Simulation summary

[r2SCAN] Ba6IrAu (space group Fdd2): magnetic moment per atom = 0.0 μB per atom
[r2SCAN] TlSbS2 (space group P-1): magnetic moment per atom = 0.0 μB per atom
[r2SCAN] MgAgB (space group P-3m1): magnetic moment per atom = 0.0 μB per atom
[r²SCAN+U] Al2V4O13 (space group C2/m): magnetic moment per atom = 0.0 μB per atom